Simulation summary

With r²SCAN, we obtain for Ta substituting for Hf (14-fold site) in Hf6BGe2 (space group P31m) (1 in 18) a lattice constant a of 7.247 Å, a lattice constant c of 3.570 Å, a mean distance from the doped site to its 2 nearest neighbours of 2.419 Å and a change in volume per atom of -0.929 %.

Calculations on Sr substituting for Ba in tetragonal BaTiO3 (space group P4mm) (1 in 8) with r²SCAN yield a lattice constant a of 3.965 Å, a lattice constant c of 4.086 Å, a mean distance from the doped site to its 12 nearest neighbours of 2.803 Å and a change in volume per atom of -1.051 %.

With r²SCAN, we obtain for In4AlP4Sb (space group Cm) a lattice constant a of 7.279 Å, a lattice constant b of 4.197 Å, a lattice constant c of 17.43 Å, a density of 4.611 g/cm³, a mean distance to the nearest neighbour of 2.530 Å and a β of the conventional cell of 98.03 °.

Calculations on MoCuAl4 (space group P4/mmm) with r²SCAN yield a lattice constant a of 3.949 Å and a lattice constant c of 6.544 Å.

With r²SCAN, we obtain for VRh4Pt4 (space group I4/mmm) a lattice constant a of 8.196 Å, a lattice constant c of 3.821 Å, a density of 16.08 g/cm³, a mean distance to the nearest neighbour of 2.637 Å and a shortest distance between two atoms of 2.606 Å.

With r²SCAN, we obtain for substitutional silver on the mercury site (Ag_Hg) (site 2 of 4) in Hg8STe7 (space group Fmm2) (site fraction 1/16) a lattice constant a of 9.140 Å, a lattice constant b of 18.24 Å, a lattice constant c of 12.98 Å, a mean distance from the doped site to its 4 nearest neighbours of 2.750 Å and a change in volume per atom of -1.025 %.

Calculations on Ca3SeTe2 (space group P-3m1) with HSE yield a lattice constant a of 4.403 Å, a lattice constant c of 10.82 Å, a density of 4.154 g/cm³, a mean distance to the nearest neighbour of 3.096 Å and a mean distance from Ca to its 6 nearest neighbours of 3.118 Å.

Calculations on MnIr3Al2 (space group P-3m1) with r²SCAN yield a lattice constant a of 4.248 Å and a lattice constant c of 5.219 Å.

With GGA-PBEsol, we obtain for MnFeIrAl (space group R3m) (remark: doubtful) a lattice constant a of 4.115 Å and a lattice constant c of 10.10 Å.

With r²SCAN, we obtain for In substituting for Si (site 2 of 2) in YSi3 (space group I4/mmm) (1 in 24) a lattice constant a of 7.278 Å, a lattice constant c of 10.86 Å, a mean distance from the doped site to its 5 nearest neighbours of 2.725 Å and a change in volume per atom of 1.874 %.

Calculations on substitutional carbon on the oxygen site (C_O) (site 3 of 4) in orthorhombic LaTaO4 (site fraction 1/16) with GGA-PBEsol yield a lattice constant a of 3.929 Å, a lattice constant b of 14.65 Å, a lattice constant c of 5.712 Å, a mean distance from the doped site to its nearest neighbour of 2.105 Å and a change in volume per atom of 1.548 %.

Calculations on substitutional platinum on the silver site (Pt_Ag) in AgCN4H4 (space group P-1) (site fraction 1/4) with r²SCAN+D3(BJ) yield a lattice constant a of 5.867 Å, a lattice constant b of 5.882 Å, a lattice constant c of 6.221 Å, a mean distance from the doped site to its 2 nearest neighbours of 2.058 Å and a change in volume per atom of 0.916 %.

Calculations on substitutional gallium on the copper site (Ga_Cu) in hexagonal delafossite ScCuO2 (site fraction 1/8) with HSE yield a lattice constant a of 3.231 Å, a lattice constant c of 11.49 Å, a mean distance from the doped site to its 2 nearest neighbours of 2.030 Å and a change in volume per atom of 0.875 %.

Calculations on TaW3Mo4 (space group Pmmm) with r²SCAN yield a lattice constant a of 3.170 Å, a lattice constant b of 4.491 Å and a lattice constant c of 8.974 Å.

With r²SCAN, we obtain for Au7CdAg2 (space group C2/m) (remark: doubtful: the k-mesh, or the interpolation on it, may be too coarse) a lattice constant a of 14.88 Å, a lattice constant b of 4.131 Å, a lattice constant c of 5.883 Å and a β of the conventional cell of 101.6 °.

Calculations on GaB2P2Sb (space group P3m1) with r²SCAN yield a lattice constant a of 3.600 Å and a lattice constant c of 8.908 Å.